Computed values

With LAK on r2SCAN geometries, we obtain for an O atom (bonded to 1 In, 1 Ga and 1 Zn at 1.80 to 2.13 Å) in amorphous InGaZnO₄ quenched at 270 K/ps (melt-quench model no. 2, without defects) (remark: such values missed their lab check; a learned potential made the glass) a ¹⁷O quadrupole coupling constant (C_Q) of 5.15 MHz.

With LAK on r2SCAN geometries, we obtain for an O atom (of a hydroxyl; neighbours Zn at 2.00 Å (which has 4 O), Zn at 2.17 Å (4 O), In at 2.33 Å (4 O); H at 0.977 Å; 0.98 Å from the defect) at interstitial H (charge -1; as a hydroxyl; nearest metals Zn at 2.4 Å, Zn at 2.5 Å, Zn at 2.6 Å, Zn at 2.6 Å and Zn at 2.7 Å) in indium zinc oxide (amorphous, 1 In per 3 Zn) (remark: such values missed their lab check; a learned potential made the glass; it may ionize in a larger cell; metals trap two of the electrons, and in HSE06 such forms are almost never as stable as charge +1) a ¹⁷O quadrupole coupling constant (C_Q) of -6.06 MHz and an asymmetry parameter η of the electric field gradient tensor of 0.36.

Calculations on an O atom (bonded to 1 In, 1 Ga and 2 Zn; 3.36 Å from the defect) at interstitial H (charge +1; as a hydroxyl; nearest metals Ga at 2.3 Å, Ga at 2.3 Å, Zn at 2.4 Å, Zn at 2.5 Å and In at 2.6 Å) in amorphous In-Ga-Zn oxide (In:Ga:Zn = 2:2:1) with HSE06 on r2SCAN geometries (remark: such values missed their lab check; a learned potential made the glass; includes a lasting rearrangement of the glass) yield a ¹⁷O quadrupole coupling constant (C_Q) of -3.71 MHz.

Calculations on an O atom (bonded to 1 In, 1 Ga and 2 Zn; 3.97 Å from the defect) at interstitial H (charge +1; as a hydroxyl; nearest metals Ga at 2.4 Å, Zn at 2.6 Å, In at 2.6 Å, Ga at 3.1 Å and Ga at 3.5 Å) in amorphous 1:1:4 indium-gallium-zinc oxide with HSE06 on r2SCAN geometries (remark: such values missed their lab check; a learned potential made the glass; the sign means little, as η is near 1) yield a ¹⁷O quadrupole coupling constant (C_Q) of 2.94 MHz.

Calculations on an O atom (bonded to 3 In at 2.14 to 2.18 Å) in amorphous In-Zn oxide (In:Zn = 2:1) (defect-free, quenched sample 2) with HSE06 on r2SCAN geometries (remark: such values missed their lab check; a learned potential made the glass) yield a ¹⁷O quadrupole coupling constant (C_Q) of 3.31 MHz.

Calculations on an O atom (bonded to 1 In and 2 Zn at 1.90 to 2.06 Å) in amorphous 1:3:2 indium-gallium-zinc oxide (melt-quench model no. 7, without defects) with HSE06 on r2SCAN geometries (remark: such values missed their lab check; a learned potential made the glass) yield a ¹⁷O quadrupole coupling constant (C_Q) of 5.02 MHz.

With LAK on r2SCAN geometries, we obtain for an O atom (bonded to 3 In and 1 Ga; 3.65 Å from the defect) at an O vacancy holding two H (charge 0; as two H on metals; the missing O was bonded to 3 In and 1 Zn; nearest metals In at 2.0 Å, In at 2.2 Å, In at 2.3 Å, Zn at 3.1 Å and Ga at 3.6 Å) in amorphous 2:1:1 indium-gallium-zinc oxide (remark: such values missed their lab check; a learned potential made the glass) a ¹⁷O quadrupole coupling constant (C_Q) of -1.05 MHz.

Calculations on an O atom (of a hydroxyl; neighbours In at 2.24 Å (which has 5 O), In at 2.29 Å (6 O), In at 2.34 Å (6 O); H at 0.974 Å; 0.97 Å from the defect) at interstitial H (charge +1; as a hydroxyl; nearest metals In at 2.6 Å, In at 2.7 Å, In at 2.8 Å, Ga at 3.0 Å and In at 3.2 Å) in amorphous 10:1:1 indium-gallium-zinc oxide with HSE06 on r2SCAN geometries (remark: such values missed their lab check; a learned potential made the glass) yield a ¹⁷O quadrupole coupling constant (C_Q) of -5.90 MHz and an asymmetry parameter η of the electric field gradient tensor of 0.51.

With r2SCAN meta-GGA, we obtain for an O atom (bonded to 1 In and 2 Ga; 1.71 Å from the defect) at an O vacancy (charge +2; the missing O was bonded to 3 In and 1 Ga; nearest metals Ga at 1.6 Å, In at 2.1 Å, In at 2.5 Å, In at 2.8 Å and In at 3.3 Å) in amorphous In-Ga-Zn oxide (In:Ga:Zn = 4:1:1) (remark: such values missed their lab check; a learned potential made the glass) a ¹⁷O quadrupole coupling constant (C_Q) of 5.66 MHz and an asymmetry parameter η of the electric field gradient tensor of 0.29.

Calculations on an O atom (bonded to 3 Ga at 1.86 to 1.94 Å) in amorphous 4:2:3 indium-gallium-zinc oxide (melt-quench model no. 3, without defects) with LAK on r2SCAN geometries (remark: such values missed their lab check; a learned potential made the glass) yield a ¹⁷O quadrupole coupling constant (C_Q) of 4.09 MHz.

With r2SCAN meta-GGA, we obtain for an O atom (bonded to 3 Ga at 1.88 to 1.98 Å) in amorphous Ga₂O₃ (a-Ga₂O₃) (melt-quench model no. 4, without defects) (remark: such values missed their lab check; a learned potential made the glass) a ¹⁷O quadrupole coupling constant (C_Q) of 6.71 MHz and an asymmetry parameter η of the electric field gradient tensor of 0.23.

With HSE06 on r2SCAN geometries, we obtain for an O atom (bonded to 3 In and 1 Zn at 1.98 to 2.39 Å) in amorphous 5:1:3 indium-gallium-zinc oxide (melt-quench model no. 2, without defects) (remark: such values missed their lab check; a learned potential made the glass) a ¹⁷O quadrupole coupling constant (C_Q) of 3.13 MHz.

With HSE06 on r2SCAN geometries, we obtain for an O atom (bonded to 1 In, 2 Ga and 1 Zn; 2.88 Å from the defect) at an O vacancy holding one H (charge +1; as H on metal; the missing O was bonded to 1 In, 2 Ga and 1 Zn; nearest metals Ga at 1.8 Å, Ga at 2.1 Å, In at 2.2 Å, Zn at 2.4 Å and Zn at 3.6 Å) in amorphous 1:2:1 indium-gallium-zinc oxide (remark: such values missed their lab check; a learned potential made the glass) a ¹⁷O quadrupole coupling constant (C_Q) of 2.21 MHz.